DFT results

compound; space group; system; functional; remark; magnetic moment [μB per atom]; expt.
Fe₃CoMn₂; C2/m; under biaxial strain of -0.8% in the (001) plane; HSE; doubtful: the run may have ended in a false, metastable or unconverged electronic or spin state; 1.85; -
Ta₃RhFe₂Al₃; P6̄2m; in the unit cell of Hf₃RhFe₂Al₃; r²SCAN; -; 0.22; -
ZnMn₂TiO₆; R3; under biaxial strain of +0.75% in the (0001) plane; r²SCAN; -; 0.20; -
Eu₃ScPt₄; P4/mmm; -; GGA-PBEsol; -; 2.55; -
FeSCl₇; P1; -; HSE06+D3(BJ); -; 0.56; -
Fe₄CoMn₃B₄; Amm2; -; r²SCAN; -; 1.58; -
MgV₃Fe₈; R3m; -; r²SCAN; doubtful; 1.25; -
TaMoCo5Pt; Amm2; -; GGA-PBEsol; -; 0.22; -
Mn2AlB2 MAB phase; Cmmm; -; optPBE-vdW; -; 0.11; -
LaCoNb₂O₇Br; P4/mmm; under biaxial strain of -1.5% in the (001) plane; HSEsol; -; 0.25; -
Cu2FeSiSe4; Pmn21; -; GGA-PBEsol; not the ground state; 0.49; -
ScTi₂FeO₆; R3; -; WC; -; 0.30; -
MnPtAu₂; P4/mmm; -; PBEsol+SOC; not the ground state; 1.19; -
Fe2CoPd3; P2/m; -; HSE; -; 1.66; -
Li3CeSb2; P-3m1; -; WC; -; 0.16; -
FePtCo₁₄; Amm2; -; HISS; -; 1.89; -
Co₄AuSn₅; P4/mmm; -; LAK; -; 0.44; -
Mn₂Hf₂CSi₂; I4/mmm; magnetic moments reversed on every other (001) plane; HSE; -; 0.00; -
BaRhBiO₆; P312; -; HSE; -; 0.22; -
Fe₄CoAl₂; R3̄m; external pressure of 2 GPa; GGA-PBEsol; -; 1.06; -
Co7Pb; I4/mmm; -; r²SCAN; -; 1.56; -
MnSe2; Cmmm; -; GGA-PBEsol; -; 0.00; MnSe2 (P-3m1): saturation moment per atom 1.3 μB (monolayer, film, approximate, MBE-grown on GaSe-seeded GaAs)
MoTlF₆; Fm3̄m; -; LAK; -; 0.12; -
ScFeGe; I4/mmm; magnetic moments reversed on every other (001) plane; GGA-PBEsol; -; 0.00; -